Relaxed structures from a DFT study of the reaction AsH2* + H* → AsH* + H2(g) (elimination from an adsorbed fragment; the group's H leaves with the other site's H, and its As atom bonds to that site) at two bonded surface atoms (Al-AsH2 and As-H) on otherwise clean AlAs(110)

They can include metastable forms and reference structures, such as a clean host or a free molecule. Learned potentials proposed many of the starting structures, and made any amorphous part.

A slab (Al30As31H15), relaxed in r2SCAN+rVV10 with the first 24 atoms held:
76
Lattice="12.0183 0 0 0 11.331 0 0 0 27.5" pbc="T T F"
H 0 0.912 6
H 4.006 0.912 6
H 8.012 0.912 6
H 2.003 3.366 6.041
H 6.009 3.366 6.041
H 10.015 3.366 6.041
H 0 6.578 6
H 4.006 6.578 6
H 8.012 6.578 6
H 2.003 9.031 6.041
H 6.009 9.031 6.041
H 10.015 9.031 6.041
Al 0 0 7.29
Al 4.006 0 7.29
Al 8.012 0 7.29
As 2.003 4.249 7.29
As 6.009 4.249 7.29
As 10.015 4.249 7.29
Al 0 5.665 7.29
Al 4.006 5.665 7.29
Al 8.012 5.665 7.29
As 2.003 9.915 7.29
As 6.009 9.915 7.29
As 10.015 9.915 7.29
As 0 1.345 9.319
As 4.008 1.344 9.319
As 8.01 1.351 9.313
Al 2.005 2.756 9.253
Al 6.008 2.766 9.269
Al 10.014 2.761 9.268
As 0.001 7.02 9.31
As 4.008 7.002 9.331
As 8.011 7.009 9.319
Al 2.014 8.425 9.269
Al 6.006 8.423 9.265
Al 10.01 8.425 9.262
As 2.007 4.18 11.261
As 6.01 4.16 11.297
As 10.012 4.162 11.3
Al 4.023 5.599 11.334
Al 8.006 5.594 11.303
Al 12.009 5.59 11.277
As 2.007 9.813 11.307
As 6.016 9.814 11.298
As 10.003 9.822 11.289
Al 4.015 11.24 11.289
Al 12.015 11.234 11.284
Al 8.007 11.258 11.286
Al 2.012 2.715 13.233
As 12.007 1.348 13.287
As 4.033 1.356 13.293
As 8.002 1.373 13.282
As 8.002 7.011 13.321
As 12.015 7.059 13.264
Al 6.011 2.83 13.391
Al 10.009 2.782 13.367
As 4.014 6.977 13.353
Al 2.051 8.442 13.393
Al 5.985 8.441 13.378
Al 9.991 8.456 13.365
Al 11.849 5.256 14.829
Al 0 10.823 14.831
Al 4.018 10.835 14.844
Al 8.01 10.856 14.831
Al 7.975 5.156 14.889
As 2.034 4.272 15.155
Al 4.186 5.605 15.413
As 6.016 3.975 15.536
As 9.985 3.972 15.54
As 2.007 9.687 15.518
As 6.021 9.68 15.51
As 10.009 9.676 15.502
H 1.843 3.332 16.319
H 2.568 7 17.427
As 4.07 6.809 17.544
H 3.889 5.457 18.227

A slab (Al30As31H13), relaxed in r2SCAN+rVV10 with the first 24 atoms held:
74
Lattice="12.0183 0 0 0 11.331 0 0 0 27.5" pbc="T T F"
H 0 0.912 6
H 4.006 0.912 6
H 8.012 0.912 6
H 2.003 3.366 6.041
H 6.009 3.366 6.041
H 10.015 3.366 6.041
H 0 6.578 6
H 4.006 6.578 6
H 8.012 6.578 6
H 2.003 9.031 6.041
H 6.009 9.031 6.041
H 10.015 9.031 6.041
Al 0 0 7.29
Al 4.006 0 7.29
Al 8.012 0 7.29
As 2.003 4.249 7.29
As 6.009 4.249 7.29
As 10.015 4.249 7.29
Al 0 5.665 7.29
Al 4.006 5.665 7.29
Al 8.012 5.665 7.29
As 2.003 9.915 7.29
As 6.009 9.915 7.29
As 10.015 9.915 7.29
Al 2.003 2.743 9.241
As 4.012 1.342 9.319
As 8.012 1.335 9.328
As 12.012 1.342 9.319
Al 6.016 2.762 9.276
Al 10.008 2.762 9.276
As 4.013 7.023 9.306
As 8.012 7.009 9.324
As 12.011 7.023 9.306
Al 2.003 8.428 9.268
Al 6.015 8.432 9.269
Al 10.009 8.432 9.269
As 2.003 4.212 11.208
As 6.015 4.154 11.313
As 10.01 4.154 11.313
Al 4.032 5.599 11.274
Al 8.012 5.589 11.308
Al 11.993 5.6 11.275
As 2.003 9.821 11.304
As 6.011 9.807 11.319
As 10.013 9.807 11.319
Al 4.014 11.245 11.292
Al 12.01 11.245 11.293
Al 8.012 11.254 11.32
Al 2.004 2.818 13.195
As 0.004 1.386 13.283
As 4.003 1.385 13.282
As 8.012 1.386 13.319
As 0.017 6.961 13.297
As 3.988 6.961 13.296
As 8.012 7.012 13.326
Al 6.003 2.819 13.42
Al 10.021 2.819 13.421
Al 2.003 8.422 13.365
Al 5.984 8.413 13.394
Al 10.04 8.413 13.394
Al 8.012 10.84 14.839
Al 0.003 10.858 14.827
Al 4.003 10.858 14.827
Al 8.01 5.19 14.924
Al 0.02 5.247 15.051
Al 3.984 5.249 15.052
As 1.999 3.716 15.498
As 2.003 9.689 15.492
As 5.997 9.683 15.505
As 10.027 9.684 15.505
As 6.005 4.01 15.586
As 10.015 4.011 15.587
As 2.004 6.152 16.392
H 2.009 5.555 17.791
